Calculated properties

| Formula | Space group | Case | Method | Result |
|---|---|---|---|---|
| Cr<sub>3</sub>V<sub>3</sub>C | Fd-3m, no. 227 | - | DFT (r2SCAN) | share of the positive part of the expansion at 300 K that modes with a negative Grüneisen parameter cancel, by r2SCAN 0.00 %; mean linear thermal expansion at 300 K in the full quasi-harmonic approximation by r2SCAN 5.9 10⁻⁶/K |
| NiScAs | F-43m, no. 216 | temperature: 300, bands: hse06, carriers: holes, doping: 19 | AMSET without the carriers' screening of phonons (r2SCAN's bands fitted to HSE06's, with spin-orbit coupling) | mobility of holes at 300 K by AMSET 545 cm²/(V s); mobility of holes at 300 K by AMSET along the second-best axis 545 cm²/(V s); share of polar phonons in the pure crystal's scattering of holes at 300 K 90 %; rate at which polar phonons scatter holes in the pure crystal at 300 K 8.7 per ps; mobility with 10¹⁹ holes per cm³ at 300 K by AMSET 247 cm²/(V s); conductivity with 10¹⁹ holes per cm³ at 300 K by AMSET 395 S/cm |
| Cr<sub>3</sub>Fe<sub>2</sub>Bi<sub>3</sub>Pb<sub>4</sub>O<sub>16</sub> | P3m1, no. 156 | - | r2SCAN+U | theoretical band gap 1.12 eV |
| Zn<sub>3</sub>Ta | Pm-3m, no. 221 | - | DFT (r2SCAN) | magnetic moment 0.00 μB/atom |
| BiPb<sub>2</sub> | P-3m1, no. 164 | - | optB86b-vdW | theoretical band gap 0.00 eV |
| RhO2 | P42/mnm | - | DFT-PBEsol | resistivity at 300 K of a square wire 8 nm wide 23.9 μΩ cm |
| VO<sub>2</sub>F | Cc, no. 9 | - | DFT (r2SCAN) | shear modulus 42.5 GPa; Young's modulus 88.2 GPa |
| MnCs<sub>3</sub>Br<sub>5</sub> | I4/mcm, no. 140 | - | HSE06 with independent particles, at long wavelengths | long-wave birefringence by independent particles on HSE06's bands 0.001; long-wave refractive index by independent particles on HSE06's bands 1.71 |
| Mg<sub>4</sub>P<sub>6</sub>N<sub>12</sub>Te | I-43m, no. 217 | - | DFT (r2SCAN) | Debye mean of the sound speeds 5.35 km/s; highest sound speed in any direction 9.28 km/s; lowest sound speed in any direction 4.11 km/s; acoustic impedance of a polycrystal 28.8 MRayl; least lattice thermal conductivity at 300 K by Cahill's model 1.37 W/(m K) |
| MoBO4 | I41/amd | - | r2SCANh | volume 8.7 Å³/atom |
| In<sub>11</sub>Co<sub>5</sub> | P2/m, no. 10 | double counting: fixed, bands: r2scan, kelvin: 600 | r2SCAN+DMFT at 600 K with a fixed double counting | resistivity's change with a tenth of the assumed scattering rate 49 % |
| andalusite (Al<sub>2</sub>SiO<sub>5</sub>) | - | - | DFT (r2SCAN) | magnetic moment 0.00 μB/atom |
| Ni<sub>2</sub>K<sub>3</sub>SbO<sub>6</sub> | P6<sub>3</sub>/mcm, no. 193 | - | r2SCAN+U | formation energy -1.62 eV/atom |
| ordered Hg<sub>0.5</sub>Zn<sub>0.5</sub>Se | Pna2<sub>1</sub>, no. 33 | - | hybrid DFT (HSE06) | theoretical least direct gap 1.01 eV; density 6.75 g/cm³; energy above competing phases 10 meV/atom |
| BiIn | P4/mmm, no. 123 | - | DFT (r2SCAN) | formation energy 0.09 eV/atom |
| Be<sub>15</sub>PbO<sub>16</sub> | P3, no. 143 | temperature: 300 | DFT (r2SCAN) | lattice thermal conductivity along c at 300 K by the Boltzmann equation in r2SCAN 5.17 W/(m K) |